Computed values

crystal	space group	method	result
CdZn2MgS2Se2	Pm, #6	HSE06	cell length a 7.052 Å; unit-cell parameter b 4.045 Å; lattice constant c 7.050 Å; mass per unit volume 4.304 g/cm³; mean nearest-neighbour distance 2.427 Å; angle β between the conventional lattice vectors a and c 110.1 °
TeSe3O12	P2	r2SCAN	cell length a 4.605 Å; unit-cell parameter b 7.968 Å; lattice constant c 4.812 Å; mass per unit volume 5.235 g/cm³; mean nearest-neighbour distance 1.804 Å; angle β between the conventional lattice vectors a and c 91.31 °
CuMoTiZr	F-43m, #216	r2SCAN	cell length a 6.403 Å; mass per unit volume 7.554 g/cm³; mean nearest-neighbour distance 2.773 Å
WPd4	I4/m	r2SCAN	cell length a 6.215 Å; lattice constant c 3.831 Å; mass per unit volume 13.68 g/cm³; mean nearest-neighbour distance 2.714 Å; Pd–neighbour distance averaged over the 12 closest atoms 2.760 Å